First-principles data

Crystal	Symmetry	Method	Result
Cr$_{4}$ZnSnC$_{2}$	P$\bar{6}$m2	SevenNet-l3i5 (machine-learned potential)	VRH shear modulus G 53.27 GPa; VRH-averaged elastic modulus E 143.5 GPa; single-crystal elastic constant C11 249.2 GPa; single-crystal elastic constant C12 122.5 GPa; single-crystal elastic constant C13 106.2 GPa; single-crystal elastic constant C33 237.6 GPa
TaP$_{4}$	P4/mmm	MACE-MPA-0 (machine-learned potential)	VRH shear modulus G 68.52 GPa; VRH-averaged elastic modulus E 173.3 GPa; highest phonon frequency at q = 0 for the cell used in the calculation 440.7 cm^-1